{"compound": "intermediate in the aqueous cleavage of the Si-C bond of SiF3-C6H5 (a cluster model of a low-k film, as made or after a plasma) by HF", "system": "3 further explicit waters, etchant at 1 mol/L, associative path; at this point: adduct", "method": "B3LYP-D4/C-PCM", "Si-C distance (bond to the leaving group) [Å]": 1.864}
{"compound": "intermediate in the aqueous cleavage of the Si-C bond of SiF3-CF3 (a cluster model of a low-k film, as made or after a plasma) by HF", "system": "3 further explicit waters, etchant at 1 mol/L, associative path; at this point: adduct", "method": "B3LYP-D4/C-PCM", "Si-C distance (bond to the leaving group) [Å]": 1.970}
{"compound": "intermediate in the aqueous cleavage of the Si-C bond of Si(OSiH3)(OH)2-CH3 (a cluster model of a low-k organosilicate) by OH⁻ with N(CH3)4⁺", "system": "3 further explicit waters, etchant at 1 mol/L, its parts already together, associative path; at this point: adduct", "method": "B3LYP-D4/C-PCM", "Si-C distance (bond to the leaving group) [Å]": 1.886}
{"compound": "gas-phase proton-transfer reaction SiCl(CH3)3 + HBr → SiBrCl(CH3)2 + CH4", "method": "ωB97X-D3(BJ)", "Si-C distance (reacting bond in the first reactant) [Å]": 1.86, "Si-C Mayer bond order (reacting bond in the first reactant)": 1.15, "Hirshfeld charge on the Si in the first reactant [e]": 0.39, "H-Br distance (reacting bond in the second reactant) [Å]": 1.42, "H-Br Mayer bond order (reacting bond in the second reactant)": 0.99}
{"compound": "second transition state in the aqueous cleavage of the Si-C bond of SiF3-C(SiH3)3 (a cluster model of SiC or SiCO) by HF2⁻", "system": "3 further explicit waters, etchant at 1 mol/L, associative path; at this point: Si-F forms and H transfer", "method": "B3LYP-D4/C-PCM", "Si-C distance (bond to the leaving group) [Å]": 1.914, "magnitude of the imaginary frequency [cm-1]": 158, "Si-F distance (forming bond) [Å]": 2.288, "angle between the forming bond and the bond to the leaving group [degrees]": 179}
{"compound": "transition state for the gas-phase protolysis reaction SiH3CH3 + H2 → SiH4 + CH4", "system": "singlet reaction channel", "method": "ωB97X-D3(BJ)", "Si-C distance (breaking bond) [Å]": 2.17, "Si-C Mayer bond order (breaking bond)": 0.57, "H-H distance (breaking bond) [Å]": 1.14, "H-H Mayer bond order (breaking bond)": 0.33, "Si-H distance (forming bond) [Å]": 1.72, "Si-H Mayer bond order (forming bond)": 0.47}
{"compound": "gas-phase insertion transition state [SiCl(CH3)3···GeH2]‡ leading to CH3GeH2SiCl(CH3)CH3", "system": "singlet reaction channel", "method": "ωB97X-D3(BJ)", "Si-C distance (breaking bond) [Å]": 2.15, "Si-C Mayer bond order (breaking bond)": 0.63, "Si-Ge distance (forming bond) [Å]": 2.42, "Si-Ge Mayer bond order (forming bond)": 0.73, "Ge-C distance (forming bond) [Å]": 2.30, "Ge-C Mayer bond order (forming bond)": 0.51}
{"compound": "homogeneous gas reaction in which SiF2(CH2CH3)2 and Zn(C2H5)2 swap ligands to yield SiF(CH2CH3)3 and Zn(C2H5)F", "method": "ωB97X-D3(BJ)", "Si-C distance (new bond in the first product) [Å]": 1.87, "Si-C Mayer bond order (new bond in the first product)": 1.09, "Hirshfeld charge on the Si in the first product [e]": 0.43, "Zn-F distance (new bond in the second product) [Å]": 1.76, "Zn-F Mayer bond order (new bond in the second product)": 0.79, "Hirshfeld charge on the Zn in the second product [e]": 0.56}